Computed values

Within DFT (r2SCAN), the Ta-Cr compound Ta7Cr in R-3m is found to have a magnitude of ms(Cr) with SOC of 2.66 μ_B.

yttrium gallium telluride (Y5Ga2Te) in I4/mcm was studied in DFT (r2SCAN), where its magnitude of ms(Y) with SOC equals 0.26 μ_B and its total spin moment (SOC included) equals 3.00 μB per formula unit.

Within r2SCAN+rVV10, Cl5Gd2I in Pm is found to have a magnitude of ms(Gd) with SOC of 6.95 μ_B and a total spin moment (SOC included) of 13.95 μB per formula unit.

Within DFT (r2SCAN), the Mg-Ta-Co compound MgTaCo2 in Fm-3m is found to have a magnitude of ms(Co) with SOC of 1.29 μ_B.

Within DFT (r2SCAN), CrHgO6Se in C2 is found to have a magnitude of ms(Cr) with SOC of 1.60 μ_B.

ruthenium iridium oxide (RuIr3O8) in Immm was studied in DFT (r2SCAN), where its magnitude of ms(Ru) with SOC equals 0.44 μ_B and its total spin moment (SOC included) equals 0.58 μB per formula unit.

Within r2SCAN+U, Co2O24P6Ti3W in R3 is found to have a magnitude of ms(W) with SOC of 1.39 μ_B and a total spin moment (SOC included) of 2.04 μB per formula unit.

Within DFT (r2SCAN), the Mn-Ir compound MnIr5 in Cmmm is found to have a magnitude of ms(Mn) with SOC of 3.40 μ_B and a total spin moment (SOC included) of 2.29 μB per formula unit.